isolated system of one neutral fluorine atom and one neutral arsenic atom, lowest electronic state found, head-on collision, by centre-of-mass energy; scalar-relativistic PBE0 (remark: not checked against measurements); r$_{min}$ at 1000 eV: 0.4192 Å; r$_{min}$ at 3000 eV: 0.2735 Å
Cu2 adsorbed on the fluorinated α-Al$_{2}$O$_{3}$(0001) surface with 15.3 bridging F atoms per nm², lowest form found, unreacted with the surface; HSE06+D3(BJ)//r2SCAN+rVV10 (remark: the same calculation in r2SCAN+rVV10 missed its lab check); binding energy per atom relative to isolated adatoms (positive = bound): 0.90 eV; dissociation energy for loss of one atom as an isolated adatom: 1.80 eV; per-atom atomization energy of the supported cluster, to free atoms and the bare surface: 1.13 eV
gas-phase dissociation Zr(OMe)2⁻ → Zr(OMe) + OCH3⁻; ωB97M-V//ωB97X-D3(BJ) (remark: not checked against measurements); dissociation energy D_0: 4.02 eV
orthorhombic ZrTi$_{2}$O (space group Cmmm), r2SCAN structure, axes c < a < b; DFT (r2SCAN); ballistic conductance per unit area across the (001) plane: 0.365 ×10¹⁵ S/m²; ballistic conductance per unit area across the (100) plane: 0.594 ×10¹⁵ S/m²; ballistic conductance per unit area across the (010) plane: 0.529 ×10¹⁵ S/m²; ballistic conductance per unit area across the (110) plane: 0.580 ×10¹⁵ S/m²; ballistic conductance per unit area across the (101) plane: 0.471 ×10¹⁵ S/m²; ballistic conductance per unit area across the (011) plane: 0.403 ×10¹⁵ S/m²
bare β-Si3N4(0001), O atom (in CH3O; bonded to C, and to Si of the surface) of reacted MeOH (split into CH3O (on Si) and H (on N)), coverage 0.67 per nm²; r2SCAN+rVV10 (remark: the surface is metastable, as it has a lower form; other products may be lower); O-C bond distance: 1.42 Å; oxygen–silicon bond distance to the surface: 1.60 Å; vertical distance above the highest heavy atom of the adsorbate-free surface: 1.2 Å
the reaction SiH3Cl* → SiH3* + Cl* on Si-terminated CoSi2(111); harmonic transition-state theory on rev-vdW-DF2 (remark: this method missed its lab check on barriers); base-10 logarithm of the forward reaction rate constant in s⁻¹ at 200 °C: 4.1; base-10 logarithm of the forward reaction rate constant in s⁻¹ at 300 °C: 5.4; base-10 logarithm of the forward reaction rate constant in s⁻¹ at 400 °C: 6.4; log10 of the reverse rate coefficient in s⁻¹ per surface site at 300 °C, for unit coverages of the reacting species: -0.3; log10 of the reactive sticking probability at 300 °C: -7.3
tetragonal hafnium oxide (HfO$_{2}$) (space group P4$_{2}$/nmc), Si$_\text{O}$ defect, in the growth that favours it most, with chemical potentials relative to the elements of 0 eV for Si and -4.77 eV for O; r2SCAN with HSE06 band edges (remark: an unsure finite-size correction; not checked against measurements); formation energy (charge +6, Fermi level at VBM): -21.62 eV; formation energy with the Fermi level at midgap: -2.52 eV
isolated system of one neutral ruthenium atom and one neutral tin atom, lowest electronic state found; scalar-relativistic r2SCAN; energy separation of the two lowest-lying electronic configurations found at an internuclear distance of 1.2 Å: 0.07 eV; energy separation of the two lowest-lying electronic configurations found at an internuclear distance of 1.3 Å: 0.46 eV; energy separation of the two lowest-lying electronic configurations found at an internuclear distance of 1.4 Å: 0.54 eV; energy separation of the two lowest-lying electronic configurations found at an internuclear distance of 1.5 Å: 0.33 eV; energy separation of the two lowest-lying electronic configurations found at an internuclear distance of 1.6 Å: 0.04 eV; energy separation of the two lowest-lying electronic configurations found at an internuclear distance of 1.8 Å: 0.22 eV
amorphous SiO$_{2}$ with 4.1 Si-CH$_{3}$ groups/nm², intact adsorbed 1,3-dimethylimidazol-2-ylidene, coverage 0.69 per nm²; r2SCAN on r2SCAN+rVV10 geometries (remark: one small patch, and a learned potential made the glass); change in the vacuum energy level from the adsorbate-free to the adsorbate-covered surface: -0.77 eV
gas-phase reaction SbMe2(NEt2) → SbMe2 + NEt2; a collision-limit estimate on r2SCAN-D4//PBE0-D3(BJ) (remark: not checked against measurements); maximum possible log10 k∞ at 200 °C, k∞ in s⁻¹: -1.5; maximum possible log10 k∞ at 300 °C, k∞ in s⁻¹: 2.1; maximum possible log10 k∞ at 400 °C, k∞ in s⁻¹: 4.7
the reaction CH2CHCH2* + O* → CH2CHCH* + OH* on Ru(0001); optB88-vdW//rev-vdW-DF2 (remark: not checked against measurements); reaction energy at infinite separation of the adsorbed species: 0.45 eV
bare AlN(10-10), C atom (bonded to H, O and 2 C) of intact adsorbed iPrOH, coverage 1.08 per nm²; PBEsol ΔSCF on r2SCAN+rVV10 geometries (remark: its lab check passed, but had no case like this; at best metastable, as a reacted form is lower); C 1s core-electron binding energy (CEBE) from the adsorbate-free substrate's vacuum level on a scale anchored to one measured line: 292.23 eV
amorphous form of In$_{2}$O$_{3}$, O atom (neighbours In at 2.06 Å (which has 5 O), In at 2.15 Å (6 O), In at 2.17 Å (5 O)), defect-free, quenched sample 4, 1 eV broadening, energy scale calibrated to ZnO's measured peak; r2SCAN with a full core hole (remark: such values missed their lab check; a learned potential made the glass); X-ray absorption onset E$_{onset}$ at the O K edge (0.25 Mb criterion): 530.65 eV; centre of gravity of the oxygen K-edge X-ray absorption spectrum over 528–548 eV: 538.35 eV; energy position of peak 1 of 4 in the O K-edge X-ray absorption near-edge structure: 532.6 eV; E$_{peak}$ (O K-edge XAS, 2nd of 4 peaks): 536.8 eV; energy of the 3rd of 4 peaks in the O K-edge XAS spectrum: 541.7 eV; O K-edge XANES peak energy (peak 4 of 4): 546.5 eV
tellurium atom replacing selenium in a free-standing GaSe monolayer; rev-vdW-DF2 (remark: not checked against measurements); charge-neutral formation energy, solid Te and solid Se references: 0.57 eV
Ba$_{4}$Zr$_{3}$O$_{10}$ member of the Ruddlesden-Popper homologous series, stress-free, space group I4/mmm, the ideal Ruddlesden-Popper cell's axes a ≤ b; PBEsol on r2SCAN+rVV10 geometries (remark: this method missed its lab check); optical dielectric constant ε$_{opt}$ (E ∥ a): 4.74; high-frequency dielectric constant along b: 4.74; cc component of the high-frequency dielectric tensor ε$_{∞}$: 4.78
gaseous CuMe2, name: dimethylcopper; binary-encounter-Bethe (BEB) theory on Hartree-Fock orbitals with an ωB97M-V threshold (remark: not checked against measurements; its ionization threshold is unsure; Hartree-Fock's electronic state may differ from DFT's); total ionization cross section at an incident electron energy of 10 eV: 0.150 Å²; total ionization cross section at an incident electron energy of 12 eV: 0.541 Å²; total ionization cross section at an incident electron energy of 15 eV: 1.43 Å²; total ionization cross section at an incident electron energy of 20 eV: 3.48 Å²; total ionization cross section at an incident electron energy of 30 eV: 6.36 Å²; total ionization cross section at an incident electron energy of 50 eV: 8.73 Å²